{"compound": "otherwise H-covered Si(001)-2×1 with rebonded SB steps", "system": "reaction Si2H6(g) → Si2H5* + H* (dissociative adsorption) at two neighbouring rebonded atoms at a step's foot (bare Ge and bare Ge), 4.73 nm² cell", "method": "r²SCAN+rVV10", "zero-point vibrational energy (ZPVE) correction to the barrier height, measured from the adsorbed state [eV]": -0.02, "zero-point correction to E_TS, with the separated reactants as the zero of energy [eV]": -0.02, "ZPE correction to the adsorption energy of the unreacted adsorbed state [eV]": 0.00, "change in the product's energy relative to the separated reactants on including ZPE [eV]": 0.03}
{"compound": "gaseous HfCl3(OiPr)⁻", "system": "doublet, anion of: trichloro(isopropoxo)hafnium", "method": "ωB97X-D3(BJ)", "maximum Hirshfeld N_α − N_β on one Cl atom": 0.04, "OiPr spin population (Hirshfeld)": 0.04}
{"compound": "gaseous SiH2(NHtBu)2", "system": "name: bis(tert-butylamino)silane (BTBAS)", "method": "ωB97X-D3(BJ)", "Hirshfeld charge on Si [e]": 0.36, "stockholder (Hirshfeld) charge on each H atom attached solely to the central Si [e]": -0.09, "Hirshfeld charge on each tert-butylamido ligand [e]": -0.09}
{"compound": "amorphous InGaZnO4", "system": "O atom (bonded to 2 In and 1 Ga; 2.95 Å from the defect) at interstitial H (charge -1; as a hydroxyl; nearest metals Ga at 2.4 Å, Zn at 2.7 Å, In at 2.7 Å, Ga at 2.9 Å and Ga at 3.0 Å)", "method": "r2SCAN", "remark": "not checked against measurements; a learned potential made the glass; metals trap two of the electrons, and in HSE06 such forms are almost never as stable as charge +1; includes a lasting rearrangement of the glass; without the cell's charged background, about 0.2 eV higher per unit of positive charge; with the core hole its sign may differ", "O 1s XPS binding energy shift (initial-state approximation) referenced to the mean of all O sites in the defect-free film [eV]": -0.41, "O 1s BE shift (initial state only, same atom, defective minus pristine) [eV]": 0.17}
{"compound": "gaseous Mo(NtBu)2Br", "system": "name: bromobis(tert-butylimido)molybdenum", "method": "ωB97M-V without VV10//ωB97X-D3(BJ)", "remark": "not checked against measurements", "isotropic static electronic polarizability [Å3]": 27.9}
{"compound": "adsorbed CH2NC on Ni(111)", "method": "rev-vdW-DF2", "remark": "this method missed its lab check", "energy of formation from CH4(g), NH3(g) and H2(g) [eV]": 3.12}
{"compound": "cubic Rh", "space_group": "Fm-3m", "system": "stretched along [111] with all other stress components relaxed to a constant 8 GPa hydrostatic pressure, stress and strain in excess of their hydrostatic values", "method": "r2SCAN", "remark": "run without spin, though a magnetic state lies lower at the highest stress", "ΔH at tensile strain ε = 1% [meV atom⁻¹]": 2.2, "ΔH at tensile strain ε = 2.5% [meV atom⁻¹]": 13.1, "ΔH at tensile strain ε = 5% [meV atom⁻¹]": 49.3, "ΔH at tensile strain ε = 7.5% [meV atom⁻¹]": 103.6}
{"compound": "WO3", "space_group": "P21/c", "system": "interstitial F, with the pure elements as reservoirs", "method": "HSE06", "remark": "a lower state may be missing; the guest may have taken a host atom's site; not checked against measurements", "defect formation energy at mid-gap [eV]": -0.28, "preferred defect charge q with the electron chemical potential at mid-gap [e]": 3, "defect formation energy at the valence band maximum (q = +3) [eV]": -4.94}
{"compound": "anatase polymorph of TiO2 doped substitutionally with 2 Ga (for Ti) and interstitially with 2 H per 8 formula units", "system": "relaxed to zero stress, lowest-energy configuration sampled", "method": "r²SCAN+rVV10", "remark": "this method missed its lab check; these methods wrongly put other TiO2 phases below rutile", "ΔE vs. rutile [meV per formula unit]": 61.8}
{"compound": "first intermediate in the aqueous oxidation of the Ge-Si bond of Ge(GeH3)(SiH3)(OH)-SiH3 (a cluster model of SiGe) by H2O2", "system": "3 further explicit waters, etchant at 1 mol/L, multistep oxidation; at this point: with the bond whole", "method": "B3LYP-D4/C-PCM", "length of the Ge–Si bond to the leaving group [angstrom]": 2.962}
{"compound": "otherwise H-covered 4H-SiC(000-1) with bilayer steps", "system": "reaction Si2H6(g) → SiH3* + SiH3* (dissociative adsorption) at two neighbouring atoms of a step's edge (bare Si and bare Si), 2.62 nm² cell", "method": "r²SCAN+rVV10", "remark": "not checked against measurements; a structure isn't fully relaxed; its electronic state is in doubt", "overall reaction energy, from the separated reactants to the product [eV]": -2.66}
{"compound": "α-quartz SiO2", "space_group": "P3221", "system": "P on Si's site, charge 0, spin 1/2, about C2 symmetry, nucleus: O with 1 Si at 1.62 Å and 1 P at 1.67 Å, 1.67 Å from the atom with the most spin, mean of 2 alike", "method": "r²SCAN on HSE06 geometries", "remark": "this charge is never the stable one; in a test radical the isotropic part was over 25% off the all-electron value", "a_iso(¹⁷O) [MHz]": -151, "b(¹⁷O) in A∥ = a + 2b [MHz]": -29.6}
{"compound": "gaseous RuF(NH2)", "system": "name: amidofluororuthenium", "method": "ωB97M-V//ωB97X-D3(BJ)", "GS spin multiplicity": 5}
{"compound": "clean Si(001)-2×1, strained by +1.5% in its plane", "system": "neutral Sb atom on Si's site, 2.44 nm² cell", "method": "HSE06-D3(BJ)//r²SCAN+rVV10", "remark": "r2SCAN+rVV10 missed its lab check; its electronic state is in doubt", "ΔE_seg (L9 → L1, surface layer), <0 favourable [eV]": -1.47, "segregation energy from the ninth to the second atomic layer, negative if favourable [eV]": -0.43, "E_seg(9→3), inter-row site, negative = favourable [eV]": -0.33, "E_seg(9→3), site below a dimer row, negative = favourable [eV]": -0.08, "segregation energy to the 4th atomic layer from the 9th, between the dimer rows (negative = energetically favored) [eV]": -0.31, "E(layer 4, under a dimer row) − E(layer 9) [eV]": -0.24}
{"compound": "clean (100)-oriented MgO surface", "system": "surface Mg atom (bonded to 5 O, and to N of the adsorbate; 0.2 Å above the adsorbate-free surface's top heavy atom; one of 3 alike) beside intact adsorbed ZrCp(NMe2)3, θ = 0.71 nm⁻²", "method": "r²SCAN+rVV10", "remark": "a bond of the surface opens", "min. Mg-O bond distance [angstrom]": 2.09, "longest Mg–O bond [angstrom]": 2.30, "distance from surface Mg to the bonded N atom of the adsorbate [angstrom]": 2.35}
{"compound": "B-Nb2O5", "space_group": "C2/c", "system": "W_Nb", "method": "HSE06", "minimum W–O interatomic distance in charge state +1 [angstrom]": 1.74, "off-center distance of the W dopant, charge state +1 [angstrom]": 0.05, "minimum W–O interatomic distance in charge state 0 [angstrom]": 1.74, "off-center distance of the W dopant, charge state 0 [angstrom]": 0.08, "minimum W–O interatomic distance in charge state -1 [angstrom]": 1.83, "off-center distance of the W dopant, charge state -1 [angstrom]": 0.12}
{"compound": "amorphous indium gallium zinc oxide with an atomic ratio of In:Ga:Zn = 1:3:2", "system": "Ga atom (bonded to 4 O; 3.87 Å from the defect) at an O vacancy holding one H (charge -1; as H on metal; the missing O was bonded to 3 Ga; nearest metals Ga at 1.4 Å, In at 2.1 Å, Zn at 2.4 Å, Ga at 3.3 Å and Ga at 3.4 Å)", "method": "HSE06 on r²SCAN geometries", "remark": "such values missed their lab check; a learned potential made the glass; metals trap two of the electrons, and in HSE06 such forms are almost never as stable as charge +1", "quadrupole interaction constant C_Q of the ⁷¹Ga nucleus [MHz]": 11.4}
{"compound": "isolated neutral Mo–Ir diatomic system", "system": "pair energy minus the sum of the isolated-atom energies, lowest state found", "method": "scalar-relativistic CCSD(T)", "remark": "not checked against measurements; lacks spin-orbit coupling, which matters here", "potential energy of interaction with the atoms 1.1 Å apart [eV]": 141.0, "potential energy of interaction with the atoms 1.2 Å apart [eV]": 84.34, "potential energy of interaction with the atoms 1.3 Å apart [eV]": 49.12, "potential energy of interaction with the atoms 1.4 Å apart [eV]": 27.36, "potential energy of interaction with the atoms 1.5 Å apart [eV]": 14.00, "potential energy of interaction with the atoms 1.6 Å apart [eV]": 5.901}
{"compound": "the reaction CHCHCHC* → CHCHC* + CH* on Si-terminated HfSi(210) (axes b < c < a)", "method": "harmonic transition-state theory on optB88-vdW//rev-vdW-DF2", "remark": "the same calculation in rev-vdW-DF2 missed its lab check on barriers", "log10 k_f(200 °C) in s⁻¹": 0.1, "log10 k_f(300 °C) in s⁻¹": 2.4, "log10 k_f(400 °C) in s⁻¹": 4.0, "log10 of the backward rate constant in site⁻¹ s⁻¹ at 300 °C and unit coverages": 3.3}
{"compound": "SiCl4/hydroxylated anatase TiO2(001), terminal OH density 4.7 nm⁻²", "system": "undissociated, 0.78 molecules/nm²", "method": "ωB97M-V//r²SCAN+rVV10", "remark": "not checked against measurements; the real surface's reconstruction is left out", "E_ads (negative for stable adsorption) [eV]": -0.77}
{"compound": "amorphous indium gallium zinc oxide with an atomic ratio of In:Ga:Zn = 10:1:1", "system": "O atom (bonded to 3 In; 3.90 Å from the defect) at interstitial H (charge -1; as H on metal; nearest metals In at 1.9 Å, In at 1.9 Å, In at 2.4 Å, Zn at 2.7 Å and In at 3.0 Å)", "method": "LAK on r²SCAN geometries", "remark": "such values missed their lab check; a learned potential made the glass; usually not the lowest form at this charge; the sign means little, as η is near 1", "C_Q(¹⁷O) [MHz]": 2.43}
{"compound": "N on O's site with added F near the interface of amorphous SiO2 on amorphous InGaZnO4 (model 2)", "system": "3.5 Å into the amorphous InGaZnO4 from interface 1", "method": "TASK", "remark": "one site in one model; a metastable level in HSE06; includes a wider rearrangement of the stack; an unsure charge correction; the same calculation in HSE06 missed its lab check", "trap energy E_T − E_V for the +2/+1 transition, with respect to the a-InGaZnO4 valence band [eV]": 1.09}
{"compound": "clean copper (111) surface", "system": "bis(ethylcyclopentadienyl)ruthenium adsorbed on a full inhibitor layer of benzotriazole (bound by benzotriazole → C6H4N3* + ½ H2; 4.7 per nm²), supercell area of 1.48 nm²", "method": "optB88-vdW//r²SCAN+rVV10", "remark": "not checked against measurements", "adsorption energy for molecular (undissociated) adsorption, negative if favourable [eV]": -0.76}
{"compound": "CF3CH + F⁺ + 2e⁻ channel in the electron ionization of gas-phase CF3CHF", "system": "parent molecule: 1,2,2,2-tetrafluoroethyl radical", "method": "B2GP-PLYP-D3(BJ)//ωB97X-D3(BJ)", "remark": "not checked against measurements", "thermodynamic threshold (T = 0 K) [eV]": 22.49}